DFT results

* In₂S₃ (indium sulfide) in R3̄, (112̄0) slab, thickness t = 9.7 Å: HSE06 ionization energy 7.2 eV
* ordered Si₀.₅Ge₀.₅ in Pm, neutral silicon antisite on the germanium site (site 1 of 4), Ge-rich limit, 32-atom supercell: PBE ΔEf -0.1 eV
* MoNb(010) surface in Cmmm, thickness t = 11.4 Å: PBEsol nearest-neighbor distance averaged over all atoms 2.716 angstrom, z_max − z_min of the slab's atomic positions 9.115 angstrom, smallest interatomic separation 2.660 angstrom
* C₆NbTa₅(100) surface in C2/m, thickness t = 14.2 Å: PBEsol nearest-neighbor distance averaged over all atoms 2.176 angstrom, z_max − z_min of the slab's atomic positions 12.64 angstrom, smallest interatomic separation 2.085 angstrom
* Ba₄OS₃ in Pm3̄m: LDA (remark: doubtful: it includes the strain energy of another functional's geometry) formation energy -2.2 eV per atom
* CaHf₂MgP₄ in P4/mmm, neutral magnesium vacancy, 32-site supercell, all Δμ = 0 relative to the elemental phases: SevenNet-0 (machine-learned potential) ΔEf 2.3 eV
* Br₂Cl₄Cs₂Ti(110) surface in Imm2, thickness t = 18.0 Å: PBEsol ionization energy 6.1 eV
* Cu₃Sn in P6₃/mmc, antimony incorporated on the tin sublattice, substituted fraction x = 1/6: PET-OMat-S (machine-learned potential) substitutional energy 0.3 eV
* zinc blende ZnS in F4̄3m, neutral sulfur vacancy, 32-site supercell: PBEsol computed width of the largest electronic gap close to EF 2.429 eV, computed energy gap between occupied and unoccupied states 2.429 eV [observed: undoped ZnS (β, F-43m): band gap 3.6 eV (0 K)]
* Ag₂NaP₂Sc in P6̄2m: PET-MAD-S 1.6 (machine-learned potential) C44 34.32 GPa, maximum phonon frequency at Γ (simulation cell) 295.2 cm⁻¹, νH 0.276, longitudinal wave speed cL in a polycrystal 4.731 km/s, transverse elastic wave velocity in the polycrystal 2.630 km/s, Debye temperature ΘD from the average sound velocity 330.9 K
* PdNiSi2 in Pmn21, (100) surface, 8.5 Å film: PBE work function Φ 4.8 eV
* B₁₂LaPb in P4/mmm, neutral boron vacancy (site 2 of 3), 28-site supercell: PBEsol electronic density of states near the Fermi level (within about 0.4 eV) 0.146 states/eV per atom
* Mg4GeSiO8 in I-4, neutral O vacancy (next to 1 Si), 28-atom cell: vdW-DF-C09 computed width of the largest electronic gap close to EF 2.573 eV, computed energy gap between occupied and unoccupied states 2.573 eV
* GeSb₂Se₄, neutral antimony vacancy (site 1 of 2) in a sheet, 28-site supercell: LDA (remark: doubtful) work function Φ 5.6 eV
* NbS2 in P63/mmc, neutral S interstitial, 24-atom cell: optB88-vdW (remark: doubtful) electronic density of states near the Fermi level (within about 0.4 eV) 0.443 states/eV per atom
* ordered W₀.₅Mo₀.₅O₃ in Pm, neutral molybdenum antisite on the tungsten site, 32-site supercell: rev-vdW-DF2 average outward displacement of the defect's nearest neighbors -0.008 angstrom, maximum atomic displacement in the host lattice 0.031 angstrom